With r²SCAN, we obtain for W on Ni's site in NiAl (Pm-3m) a relaxation volume (216-site supercell) of 9.2 Å³, a distance from the defect atom to the nearest Al atom of 2.56 Å and a Bader charge of the W defect atom of -3.32 e.
Calculations on Bi on Si's site next to interstitial H in diamond cubic Si (Fd-3m) (in its lowest form at each charge) with r²SCAN yield a relaxation volume (charge 0) of 17.2 Å³, a slope of the formation energy with tensile biaxial strain in the (001) plane (charge 0) of -131 meV/%, a slope of the formation energy with tensile strain under uniaxial stress along [110] (charge 0, minimum over orientations) of -69 meV/% and a slope of the formation energy with tensile strain under uniaxial stress along [110] (charge 0, maximum over orientations) of -55 meV/%.
Calculations on V_O–V_O in quartz (SiO2) (P3_221) (ground-state structure at each charge state q) with r²SCAN (remark: not checked against measurements) yield a relaxation volume (charge -1, Fermi level at the valence band top) of -10.1 Å³ and a relaxation volume (charge -1, Fermi level at the conduction band bottom) of -25.0 Å³.
With HSE, we obtain for C_i in cubic Y2O3 (Ia-3) (in the lowest-lying minimum on its diffusion path) (remark: a rival form or path lies close; not checked against measurements) a relaxation volume (charge +4, Fermi level at the valence band top) of 18.1 Å³ and a relaxation volume (charge +4, Fermi level at the conduction band bottom) of 36.7 Å³.
With r²SCAN, we obtain for Cl on Al's site in Ru2Al3 (I4/mmm) (the 4e Al site) a relaxation volume (245-site supercell) of 2.5 Å³, a distance from the defect atom to the nearest Ru atom of 2.32 Å, a displacement of the Cl defect atom from the center of its site of 0.25 Å and a Bader charge of the Cl defect atom of -0.70 e.
Calculations on Ti on Si's site in TiSi2 (Fddd) (with a the shortest axis and c the longest) with r²SCAN yield a relaxation volume (96-site supercell) of 6.5 Å³ and a Bader charge of the antisite Ti atom of 1.00 e.
With HSE, we obtain for La_i in 3C-SiC (F-43m) (in the lowest-lying minimum on its diffusion path) (remark: not checked against measurements) a relaxation volume (charge +3, Fermi level at the valence band top) of 25.0 Å³ and a relaxation volume (charge +3, Fermi level at the conduction band bottom) of 23.8 Å³.
Calculations on Y_Mg in cubic MgO (Fm-3m) (ground-state structure at each charge state q) with HSE (remark: not checked against measurements) yield a relaxation volume (charge +1, Fermi level at the valence band top) of 12.5 Å³, a relaxation volume (charge +1, Fermi level at the conduction band bottom) of 22.9 Å³, a slope of the formation energy with tensile biaxial strain in the (001) plane (charge +1, Fermi level at the valence band top) of -178 meV/% and a slope of the formation energy with tensile strain under uniaxial stress along [110] (charge +1, Fermi level at the valence band top) of -85 meV/%.
Calculations on Al_Hf–V_O in o-HfO2 (Pca2_1) (ground-state structure at each charge state q) with HSE (remark: not checked against measurements) yield a relaxation volume (charge -1, Fermi level at the valence band top) of -6.0 Å³, a relaxation volume (charge -1, Fermi level at the conduction band bottom) of -7.4 Å³, a slope of the formation energy with tensile biaxial strain in the (001) plane (charge -1, Fermi level at the valence band top) of 83 meV/% and a slope of the formation energy with tensile strain under uniaxial stress along [100] (charge -1, Fermi level at the valence band top) of 20 meV/%.
Calculations on B_i in cubic BN (F-43m) (ground-state structure at each charge state q) with DD-r2SCAN (remark: not checked against measurements) yield a relaxation volume (charge 0) of 12.4 Å³, a slope of the formation energy with tensile biaxial strain in the (001) plane (charge 0, minimum over orientations) of -596 meV/%, a slope of the formation energy with tensile biaxial strain in the (001) plane (charge 0, maximum over orientations) of -308 meV/%, a slope of the formation energy with tensile strain under uniaxial stress along [110] (charge 0, minimum over orientations) of -301 meV/% and a slope of the formation energy with tensile strain under uniaxial stress along [110] (charge 0, maximum over orientations) of -111 meV/%.
With r²SCAN, we obtain for V_Al in tetragonal Al4Ca (I4/mmm) (Al site, Wyckoff position 4d) (remark: a host atom left its site as it relaxed) a relaxation volume (180-site supercell) of -24.9 Å³ and a distance from the vacant site to the nearest Al atom of 1.99 Å.
Calculations on H migration by the interstitial mechanism in ZrN (Fm-3m) (at the highest saddle for diffusion in three dimensions, H next to 2 Zr and 2 N) with r²SCAN (remark: rough, from a coarse k-mesh) yield a relaxation volume of 5.0 Å³.
With DD-r2SCAN, we obtain for Ta_Hf in monoclinic HfZrO4 (Pc) (atomically ordered alloy, global-minimum geometry for each charge state q) (remark: not checked against measurements) a relaxation volume (charge -1, Fermi level at the valence band top) of 1.7 Å³ and a relaxation volume (charge -1, Fermi level at the conduction band bottom) of -0.4 Å³.
With r²SCAN, we obtain for B_i in cubic Mo3Si (Pm-3n) a relaxation volume (216-site supercell) of 11.6 Å³, a distance from the defect atom to the nearest Si atom of 1.82 Å and a Bader charge of the B defect atom of -1.52 e.
With HSE, we obtain for B_Si–C_N in β-Si3N4 (ground-state structure at each charge state q) (remark: not checked against measurements) a relaxation volume (charge -1, Fermi level at the valence band top) of -3.0 Å³ and a relaxation volume (charge -1, Fermi level at the conduction band bottom) of -5.3 Å³.
With r²SCAN, we obtain for off-center O on the Pt site in cubic PtAl (P2_13) a relaxation volume (216-site supercell) of -0.1 Å³, a distance from the defect atom to the nearest Al atom of 1.84 Å, a displacement of the O defect atom from the center of its site of 1.15 Å and a Bader charge of the O defect atom of -1.75 e.
With r²SCAN, we obtain for Cl on Al's site in AuAl (P21/m) (the 2e Al site whose nearest neighbor is Au at 2.59 Å, cell with β = 92°) (remark: may depend on the cell's size) a relaxation volume (240-site supercell) of 11.8 Å³, a distance from the defect atom to the nearest Al atom of 2.49 Å, a displacement of the Cl defect atom from the center of its site of 0.55 Å and a Bader charge of the Cl defect atom of -0.77 e.
Calculations on Cr_Al in wurtzite AlN (ground-state structure at each charge state q) with r²SCAN (remark: not checked against measurements) yield a relaxation volume (charge +1, Fermi level at the valence band top) of 0.9 Å³, a relaxation volume (charge +1, Fermi level at the conduction band bottom) of 7.7 Å³, a slope of the formation energy with tensile biaxial strain in the (001) plane (charge +1, Fermi level at the valence band top) of 67 meV/% and a slope of the formation energy with tensile strain under uniaxial stress along [100] (charge +1, Fermi level at the valence band top) of 24 meV/%.
Calculations on Sn_Fe in bcc Fe (Im-3m) with RPBE (remark: this method missed its lab check) yield a relaxation volume of 12.2 Å³, a slope of the formation energy with tensile biaxial strain in the (110) plane of -150 meV/% and a slope of the formation energy with tensile strain under uniaxial stress along [100] of -40 meV/%.
Calculations on C_O–Si_Ga in β-Ga2O3 (ground-state structure at each charge state q) with DD-r2SCAN (remark: the pair may not be bound; not checked against measurements) yield a relaxation volume (charge +1, Fermi level at the valence band top) of 0.5 Å³, a relaxation volume (charge +1, Fermi level at the conduction band bottom) of 7.6 Å³, a slope of the formation energy with tensile biaxial strain in the (001) plane (charge +1, Fermi level at the valence band top) of -182 meV/% and a slope of the formation energy with tensile strain under uniaxial stress along [100] (charge +1, Fermi level at the valence band top) of -92 meV/%.
With DD-r2SCAN, we obtain for Be on Ga's site in wurtzite GaN (P63mc) (in its lowest form at each charge) (remark: not checked against measurements) a relaxation volume (charge 0) of -3.2 Å³, a slope of the formation energy with tensile biaxial strain in the (001) plane (charge 0) of 106 meV/% and a slope of the formation energy with tensile strain under uniaxial stress along [100] (charge 0) of 36 meV/%.
With GGA-PBEsol, we obtain for Cr_Al in θ-CuAl2 (I4/mcm) (remark: not checked against measurements) a relaxation volume of -3.4 Å³, a local moment on the solute of 2.9 μB, a change in the total moment from the defect of 3.1 μB, a slope of the formation energy with tensile biaxial strain in the (001) plane of -1 meV/% and a slope of the formation energy with tensile strain under uniaxial stress along [100] of 0 meV/%.
With r²SCAN, we obtain for a vacancy of Ga next to a vacancy of P in zinc-blende GaP (F-43m) (in its lowest form at each charge) (remark: not checked against measurements) a relaxation volume (charge +1, Fermi level at the valence band top) of 3.7 Å³, a relaxation volume (charge +1, Fermi level at the conduction band bottom) of 0.6 Å³, a slope of the formation energy with tensile biaxial strain in the (001) plane (charge +1, Fermi level at the valence band top, minimum over orientations) of -61 meV/%, a slope of the formation energy with tensile biaxial strain in the (001) plane (charge +1, Fermi level at the valence band top, maximum over orientations) of -4 meV/%, a slope of the formation energy with tensile strain under uniaxial stress along [110] (charge +1, Fermi level at the valence band top, minimum over orientations) of -55 meV/% and a slope of the formation energy with tensile strain under uniaxial stress along [110] (charge +1, Fermi level at the valence band top, maximum over orientations) of 6 meV/%.
Calculations on F on O's site next to Si on In's site in bixbyite In2O3 (Ia-3) (in its lowest form at each charge) with HSE (remark: not checked against measurements) yield a relaxation volume (charge +2, Fermi level at the valence band top) of -6.2 Å³, a relaxation volume (charge +2, Fermi level at the conduction band bottom) of 5.7 Å³, a slope of the formation energy with tensile biaxial strain in the (001) plane (charge +2, Fermi level at the valence band top, minimum over orientations) of 26 meV/%, a slope of the formation energy with tensile biaxial strain in the (001) plane (charge +2, Fermi level at the valence band top, maximum over orientations) of 92 meV/%, a slope of the formation energy with tensile strain under uniaxial stress along [110] (charge +2, Fermi level at the valence band top, minimum over orientations) of -4 meV/% and a slope of the formation energy with tensile strain under uniaxial stress along [110] (charge +2, Fermi level at the valence band top, maximum over orientations) of 65 meV/%.
Calculations on Si_Ge in diamond-cubic Ge (ground-state structure at each charge state q) with r²SCAN yield a relaxation volume (charge 0) of -3.3 Å³, a slope of the formation energy with tensile biaxial strain in the (001) plane (charge 0) of 19 meV/% and a slope of the formation energy with tensile strain under uniaxial stress along [110] (charge 0) of 9 meV/%.
Calculations on the F–vacancy complex in cubic Al (Fm-3m) (nearest neighbors of F: 3 Al) with r²SCAN (remark: rough, from a coarse k-mesh) yield a relaxation volume of 3.6 Å³.
With HSE, we obtain for a vacancy of O next to a vacancy of O in monoclinic ZrO2 (P21/c) (in its lowest form at each charge) (remark: not checked against measurements) a relaxation volume (charge +1, Fermi level at the valence band top) of -2.2 Å³ and a relaxation volume (charge +1, Fermi level at the conduction band bottom) of -2.7 Å³.
With DD-r2SCAN, we obtain for V_O–V_O in θ-Al2O3 (C2/m) (ground-state structure at each charge state q) (remark: not checked against measurements) a relaxation volume (charge +2, Fermi level at the valence band top) of 1.7 Å³, a relaxation volume (charge +2, Fermi level at the conduction band bottom) of 16.1 Å³, a slope of the formation energy with tensile biaxial strain in the (001) plane (charge +2, Fermi level at the valence band top) of 29 meV/% and a slope of the formation energy with tensile strain under uniaxial stress along [100] (charge +2, Fermi level at the valence band top) of -12 meV/%.
Calculations on Y vacancy in Al3Y (P63/mmc) with r²SCAN yield a relaxation volume (96-site supercell) of -10.9 Å³.
Calculations on interstitial O in C (Fd-3m) (in its lowest form at each charge) with r²SCAN yield a relaxation volume (charge 0) of 10.0 Å³, a slope of the formation energy with tensile biaxial strain in the (001) plane (charge 0, minimum over orientations) of -504 meV/%, a slope of the formation energy with tensile biaxial strain in the (001) plane (charge 0, maximum over orientations) of -502 meV/%, a slope of the formation energy with tensile strain under uniaxial stress along [110] (charge 0, minimum over orientations) of -453 meV/% and a slope of the formation energy with tensile strain under uniaxial stress along [110] (charge 0, maximum over orientations) of -44 meV/%.
With HSE, we obtain for P_Ge–P_Si in zinc-blende SiGe (F-43m) (atomically ordered alloy, global-minimum geometry for each charge state q) (remark: not checked against measurements) a relaxation volume (charge 0) of -1.7 Å³, a slope of the formation energy with tensile biaxial strain in the (001) plane (charge 0) of 12 meV/%, a slope of the formation energy with tensile strain under uniaxial stress along [110] (charge 0, minimum over orientations) of -60 meV/% and a slope of the formation energy with tensile strain under uniaxial stress along [110] (charge 0, maximum over orientations) of 71 meV/%.
With r²SCAN, we obtain for Sc_Mo in tetragonal MoSi2 (remark: not checked against measurements) a relaxation volume of 6.8 Å³, a slope of the formation energy with tensile biaxial strain in the (001) plane of -92 meV/% and a slope of the formation energy with tensile strain under uniaxial stress along [100] of -35 meV/%.